Computed values

Task: estimate the HSE06 result for a Mg substitutional on Si next to a B substitutional on Si in 4H-silicon carbide (4H polytype, charge -1, spin 1, on the quasi-cubic site of Si and the quasi-cubic site of Si, about C1 symmetry, nucleus: C with 1 B at 1.78 Å and 3 Si at 1.88 to 1.90 Å, 2.63 Å from the atom with the most spin) (remark: the ground state is unsure).
Answer: smallest-magnitude principal value of the ¹³C hyperfine tensor 24.4 MHz, intermediate-magnitude principal value of the ¹³C hyperfine tensor 24.7 MHz, largest-magnitude principal component of the carbon-13 HFC tensor 39.1 MHz and core-polarization contribution to the ¹³C isotropic hyperfine coupling constant -5.01 MHz